{"compound": "CaYZn4", "space_group": "Immm", "method": "MACE-MPA-0 (machine-learned potential)", "remark": "without LO-TO splitting", "highest phonon wavenumber at q = 0 (without LO–TO splitting) [cm^-1]": 166}
{"compound": "ordered Mg0.4Hg0.6Se0.6Te0.4", "space_group": "R3m", "method": "DFT (PBEsol)", "remark": "without LO-TO splitting", "highest phonon wavenumber at q = 0 (without LO–TO splitting) [cm^-1]": 300}
{"compound": "NbIrPb", "space_group": "F-43m", "method": "MACE-MPA-0 (machine-learned potential)", "remark": "without LO-TO splitting", "highest phonon wavenumber at q = 0 (without LO–TO splitting) [cm^-1]": 154}
{"compound": "LuInOSe2", "space_group": "P4/nmm", "system": "fixed LaInOSe2 cell", "method": "MACE-MPA-0 (machine-learned potential)", "remark": "without LO-TO splitting", "highest phonon wavenumber at q = 0 (without LO–TO splitting) [cm^-1]": 396}
{"compound": "ordered AlAs0.25Sb0.75", "space_group": "Pmm2", "method": "DFT (PBEsol)", "remark": "without LO-TO splitting", "highest phonon wavenumber at q = 0 (without LO–TO splitting) [cm^-1]": 347}
{"compound": "Na2TeO4", "space_group": "I-42m", "method": "r2SCAN meta-GGA", "remark": "without LO-TO splitting", "highest phonon wavenumber at q = 0 (without LO–TO splitting) [cm^-1]": 799}
{"compound": "TiPtNiZn", "space_group": "I-4m2", "system": "-1.5% uniaxial strain along [100]", "method": "r2SCAN meta-GGA", "remark": "without LO-TO splitting", "highest phonon wavenumber at q = 0 (without LO–TO splitting) [cm^-1]": 281}
{"compound": "Ga2Al2P3Bi", "space_group": "P3m1", "method": "SevenNet-0 (machine-learned potential)", "remark": "without LO-TO splitting", "highest phonon wavenumber at q = 0 (without LO–TO splitting) [cm^-1]": 392}
{"compound": "Ru2PtAl3", "space_group": "P4/mmm", "method": "DFT (PBEsol)", "remark": "without LO-TO splitting", "highest phonon wavenumber at q = 0 (without LO–TO splitting) [cm^-1]": 357}
{"compound": "TaAu", "space_group": "P4/nmm", "method": "EAM (force field)", "remark": "doubtful: it relaxed to a cell whose proportions differ from the given one's by over 8%; without LO-TO splitting", "highest phonon wavenumber at q = 0 (without LO–TO splitting) [cm^-1]": 136}
{"compound": "MgWRh2", "space_group": "P4/mmm", "system": "+4.5% isotropic strain within the (100) plane", "method": "HSE06 hybrid DFT", "remark": "without LO-TO splitting", "highest phonon wavenumber at q = 0 (without LO–TO splitting) [cm^-1]": 225}
{"compound": "KHI2", "space_group": "I4/mcm", "system": "(001) in-plane biaxial strain of +3%, no out-of-plane cell relaxation", "method": "HSE06 hybrid DFT", "remark": "without LO-TO splitting", "highest phonon wavenumber at q = 0 (without LO–TO splitting) [cm^-1]": 666}
{"compound": "LaRu2SiAs", "space_group": "I4mm", "system": "+0.5% isotropic strain within the (001) plane", "method": "HSE06 hybrid DFT", "remark": "without LO-TO splitting", "highest phonon wavenumber at q = 0 (without LO–TO splitting) [cm^-1]": 371}
{"compound": "Ta3ZrW2", "space_group": "P4/mmm", "system": "fixed Ta3NbW2 cell", "method": "DFT (PBEsol)", "remark": "without LO-TO splitting", "highest phonon wavenumber at q = 0 (without LO–TO splitting) [cm^-1]": 205}
{"compound": "CdSnS3", "space_group": "Pnma", "method": "PET-OMAD-S (machine-learned potential)", "remark": "without LO-TO splitting", "highest phonon wavenumber at q = 0 (without LO–TO splitting) [cm^-1]": 344}
{"compound": "CsRbAuF6", "space_group": "Cm", "method": "r2SCAN meta-GGA", "remark": "without LO-TO splitting", "highest phonon wavenumber at q = 0 (without LO–TO splitting) [cm^-1]": 574}
{"compound": "BeGaAlSe4", "space_group": "I-4", "system": "+0.8% isotropic strain within the (001) plane", "method": "PET-OMAD-S (machine-learned potential)", "remark": "without LO-TO splitting", "highest phonon wavenumber at q = 0 (without LO–TO splitting) [cm^-1]": 488}
{"compound": "Cd2HgSTe2", "space_group": "P3m1", "method": "DFT (PBEsol)", "remark": "without LO-TO splitting", "highest phonon wavenumber at q = 0 (without LO–TO splitting) [cm^-1]": 258}
{"compound": "SrSnO3", "space_group": "Imma", "system": "+2.25% shear strain between [010] and [100]", "method": "DFT (PBEsol)", "remark": "without LO-TO splitting", "highest phonon wavenumber at q = 0 (without LO–TO splitting) [cm^-1]": 729}
{"compound": "BSi2As", "space_group": "I-42d", "system": "-0.75% biaxial strain in the (001) plane", "method": "r2SCAN meta-GGA", "remark": "without LO-TO splitting", "highest phonon wavenumber at q = 0 (without LO–TO splitting) [cm^-1]": 765}
{"compound": "Sr2Y2O5", "space_group": "C2/m", "method": "HSE06 hybrid DFT", "remark": "without LO-TO splitting", "highest phonon wavenumber at q = 0 (without LO–TO splitting) [cm^-1]": 537}
{"compound": "MoCuPt", "space_group": "I4mm", "method": "DFT (PBEsol)", "remark": "without LO-TO splitting", "highest phonon wavenumber at q = 0 (without LO–TO splitting) [cm^-1]": 254}
{"compound": "TiO2", "space_group": "Pna21", "experiment": "TiO2 (rutile, P42/mnm): highest zone-centre phonon = 826 cm⁻¹ (single crystal, B2g mode)", "method": "rigid-ion Morse (force field)", "remark": "without LO-TO splitting", "highest phonon wavenumber at q = 0 (without LO–TO splitting) [cm^-1]": 984}
{"compound": "ordered Zn0.5Cd0.25Hg0.25S0.75Se0.25", "space_group": "Pm", "system": "(001) in-plane biaxial strain of +2.4%, no out-of-plane cell relaxation", "method": "PET-OMAD-S (machine-learned potential)", "remark": "without LO-TO splitting", "highest phonon wavenumber at q = 0 (without LO–TO splitting) [cm^-1]": 289}
{"compound": "TaWGeSi3", "space_group": "P4mm", "system": "+1.6% biaxial strain in the (100) plane", "method": "DFT (PBEsol)", "remark": "without LO-TO splitting", "highest phonon wavenumber at q = 0 (without LO–TO splitting) [cm^-1]": 368}
{"compound": "CoRh", "space_group": "Amm2", "method": "DFT (PBEsol)", "remark": "without LO-TO splitting", "highest phonon wavenumber at q = 0 (without LO–TO splitting) [cm^-1]": 270}
{"compound": "NaRhS2", "space_group": "R-3m", "method": "DFT (PBEsol)", "remark": "without LO-TO splitting", "highest phonon wavenumber at q = 0 (without LO–TO splitting) [cm^-1]": 347}
{"compound": "AgAl5", "space_group": "C2/m", "method": "DFT (PBEsol)", "remark": "without LO-TO splitting", "highest phonon wavenumber at q = 0 (without LO–TO splitting) [cm^-1]": 302}
{"compound": "ordered Cs0.5Li0.5AuF4", "space_group": "Imm2", "method": "r2SCAN meta-GGA", "remark": "without LO-TO splitting", "highest phonon wavenumber at q = 0 (without LO–TO splitting) [cm^-1]": 615}
{"compound": "Na2HfWO6", "space_group": "R-3", "method": "DFT (PBEsol)", "remark": "without LO-TO splitting", "highest phonon wavenumber at q = 0 (without LO–TO splitting) [cm^-1]": 922}
{"compound": "MgHfIrAl", "space_group": "F-43m", "method": "r2SCAN meta-GGA", "remark": "without LO-TO splitting", "highest phonon wavenumber at q = 0 (without LO–TO splitting) [cm^-1]": 335}
{"compound": "CdSbO2F", "space_group": "P21/m", "system": "-0.5% isotropic strain within the (100) plane", "method": "SevenNet-l3i5+D3(BJ) (machine-learned potential)", "remark": "without LO-TO splitting", "highest phonon wavenumber at q = 0 (without LO–TO splitting) [cm^-1]": 639}